Computed values

Mn1 Ni1 S4 in Imma, No. 74 | r²SCAN (remark: not the ground state) | formation energy per atom: -0.55 eV per atom
Br3 In1 Mn1 in Pnma, No. 62 | PBEsol | largest local spin magnetic moment μ_spin: 4.424 μ_B
Cs2 I4 In1 Rb1 in P2/m, No. 10, Br-on-I substitution (next to 3 Cs, 1 In and 2 Rb), 1 in 16 | DSH | calculated maximum gap around the Fermi energy: 4.920 eV | calculated ε(lowest unoccupied) − ε(highest occupied): 4.920 eV
zinc silicate-V, Ga-on-Zn substitution (site 2 of 3), 1 in 8 | vdW-DF3-opt2 | calculated maximum gap around the Fermi energy: 2.028 eV | calculated ε(lowest unoccupied) − ε(highest occupied): 0.000 eV; vs experiment: undoped Zn2SiO4 (willemite, R-3): band gap 5.4 eV
As2 Ga3 Sb1 (10-10) surface in P31m, No. 157, 6.2 Å film | LDA (remark: doubtful: it includes the strain energy of another functional's geometry) | surface formation energy: 0.68 J m-2
Ga2 N5 Sc3 (010) surface in Immm, No. 71, 6.7 Å film | LDA | EA: 3.72 eV
Zn2Sn2NAs3 in C2, Si substituting for As (site 1 of 2), 1 in 12 | HSE12 | calculated maximum gap around the Fermi energy: 0.287 eV | calculated ε(lowest unoccupied) − ε(highest occupied): 0.287 eV | net magnetic moment of the simulation cell (spin only): 1 μ_B | largest local spin magnetic moment μ_spin: 0.281 μ_B
Ca2 Hf1 P8 Ti1 Y4 in C2/m, No. 12 | GAM | formation energy per atom: -0.76 eV per atom
Bi2 Ca1 S4 in R-3m, No. 166 | SevenNet-0+D3(BJ) (machine-learned potential) (remark: without LO-TO splitting) | maximum zone-center phonon frequency (no LO-TO splitting): 267 cm⁻¹
Ge1 O5 Sn1 Sr1 in C2/c, No. 15 | HSE06 | calculated maximum gap around the Fermi energy: 4.320 eV | calculated ε(lowest unoccupied) − ε(highest occupied): 4.320 eV
Al2 In1 Se3 in C2/m, No. 12 | r2SCAN+D3(BJ) | formation energy per atom: -0.74 eV per atom
C5 Cr1 Mo2 N1 Nb3 in Cm, No. 8 | MVS (remark: not the ground state) | near-Fermi-level density of states (DOS, window half-width ≈ 0.4 eV): 0.456 states/eV per atom | spin polarization ratio near the Fermi energy: 2.66 % | largest local spin magnetic moment μ_spin: 2.138 μ_B
Fe1 Mg1 O6 Sn2 in R3, No. 146, neutral Sn self-interstitial, 40-atom cell | r²SCAN | near-Fermi-level density of states (DOS, window half-width ≈ 0.4 eV): 0.104 states/eV per atom | spin polarization ratio near the Fermi energy: -95.66 % | net magnetic moment of the simulation cell (spin only): 16 μ_B | largest local spin magnetic moment μ_spin: 3.506 μ_B
In3 Mn1 S8 Zn2 in R-3m, No. 166 | HSE06 | net magnetic moment μ: 0.29 μ_B/atom
In1 Pd8 in I4/mmm, No. 139 | r²SCAN | near-Fermi-level density of states (DOS, window half-width ≈ 0.2 eV): 1.094 states/eV per atom
Pt5 Ti1 in Cmmm, No. 65 | PBEsol | mean atomic volume: 14.9 Å^3/atom